According to r²SCAN+U, monoclinic PuPtCd₂O₆ (#12) has a plasma frequency of 1.24 eV, a rms Fermi velocity of 2.04 ×10⁵ m/s, a resistivity times mean free path of 69.1 ×10⁻¹⁶ Ω m², a lowest plasma frequency of 0.33 eV, a highest plasma frequency of 1.55 eV and a resistivity times mean free path along best axis of 41.1 ×10⁻¹⁶ Ω m².
At the DFT-r2SCAN level, orthorhombic Ag₄BaGe₂ (#65) shows a plasma frequency of 5.10 eV, a rms Fermi velocity of 7.63 ×10⁵ m/s, a resistivity times mean free path of 15.5 ×10⁻¹⁶ Ω m², a lowest plasma frequency of 4.51 eV, a highest plasma frequency of 6.06 eV and a resistivity times mean free path along best axis of 12.6 ×10⁻¹⁶ Ω m².
According to DFT-r2SCAN, orthorhombic Co₂TaHf₂ (#71) has a plasma frequency of 3.82 eV, a rms Fermi velocity of 3.22 ×10⁵ m/s, a resistivity times mean free path of 11.6 ×10⁻¹⁶ Ω m², a lowest plasma frequency of 3.73 eV, a highest plasma frequency of 3.99 eV and a resistivity times mean free path along best axis of 11.0 ×10⁻¹⁶ Ω m².
At the DFT-r2SCAN level, rhombohedral GaZn₁₆Sc₂ (#160) shows a plasma frequency of 4.18 eV, a rms Fermi velocity of 7.03 ×10⁵ m/s, a resistivity times mean free path of 20.8 ×10⁻¹⁶ Ω m², a lowest plasma frequency of 4.01 eV, a highest plasma frequency of 4.50 eV and a resistivity times mean free path along best axis of 18.6 ×10⁻¹⁶ Ω m².
At the DFT-r2SCAN level, orthorhombic Au₂AgCa₆ (#71) shows a plasma frequency of 2.44 eV, a rms Fermi velocity of 3.21 ×10⁵ m/s, a resistivity times mean free path of 29.0 ×10⁻¹⁶ Ω m², a lowest plasma frequency of 2.23 eV, a highest plasma frequency of 2.62 eV and a resistivity times mean free path along best axis of 27.0 ×10⁻¹⁶ Ω m².
According to DFT-r2SCAN, ScHfPtCu (F-43m) has a plasma frequency of 3.94 eV, a rms Fermi velocity of 4.05 ×10⁵ m/s and a resistivity times mean free path of 13.3 ×10⁻¹⁶ Ω m².
At the DFT-r2SCAN level, tetragonal GaPd₃ (#127) shows a plasma frequency of 4.53 eV, a rms Fermi velocity of 5.16 ×10⁵ m/s, a resistivity times mean free path of 13.2 ×10⁻¹⁶ Ω m², a lowest plasma frequency of 4.46 eV, a highest plasma frequency of 4.68 eV and a resistivity times mean free path along best axis of 12.7 ×10⁻¹⁶ Ω m².
According to DFT-r2SCAN, rhombohedral SnNi₈Sc₃ (#160) has a plasma frequency of 2.68 eV, a rms Fermi velocity of 2.12 ×10⁵ m/s, a resistivity times mean free path of 15.4 ×10⁻¹⁶ Ω m², a lowest plasma frequency of 2.33 eV, a highest plasma frequency of 2.84 eV and a resistivity times mean free path along best axis of 13.9 ×10⁻¹⁶ Ω m².